At the PBEsol+DMFT level, PdNiF6 [R-3] (+1.5% shear deformation between [0001] and [11-20]) shows a maximum dynamically screened moment of a d shell in the paramagnetic state of 1.907 μ_B and a maximum equal-time d-shell moment of 1.934 μ_B. At the PBEsol+DMFT level, LiNbO2 [P63/mmc] (-3% uniaxial strain along [11-20]) shows a maximum dynamically screened moment of a d shell in the paramagnetic state of 0.000 μ_B and a maximum equal-time d-shell moment of 1.511 μ_B.